Calculated properties

compound	space group	system	theory	remark	result
triclinic sodium orthotitanate (Na4TiO4)	P-1	neutral vacancy on the O sublattice (V_O) (site 4 of 4), 36-atom cell, from the pure elements	r²SCAN	-	formation energy 5.90 eV
monoclinic titanium trisulfide (TiS3)	P21/m	Rh atom occupying a S lattice site (Rh_S) (site 2 of 3), 1 in 24	HSE06+D3(BJ)	doubtful: it includes the strain energy of another functional's geometry	substitution energy 1.69 eV
trigonal intermetallic FeCo3Pd2	P-3m1	(10-10) surface plane, 4.5 Å film	HSE06	-	work function 4.51 eV
Ti3B2	P4/mbm	neutral B vacancy, 30-atom cell	AM05	-	density of states within about 0.4 eV of the Fermi level 1.033 states/eV per atom
cubic intermetallic Fe2CoSn	F-43m	Pb atom occupying a Sn lattice site (Pb_Sn), 1 in 8	r²SCAN	-	substitution energy 1.27 eV
Ta3W	P4/mmm	-	PBEsol	-	bulk modulus 232 GPa
cubic Ba2ZrRuO6 (barium zirconium ruthenium oxide)	Fm-3m	neutral antisite Zr on the Ba sublattice (Zr_Ba), 30-atom cell	HSE03	-	net spin moment of the cell 4 μB; largest spin moment on one atom 1.222 μB
tetragonal intermetallic TiNb2Mo3	P4/mmm	Hf atom occupying a Nb lattice site (Hf_Nb), 1 in 8	optB88-vdW	-	density of states within about 0.4 eV of the Fermi level 1.108 states/eV per atom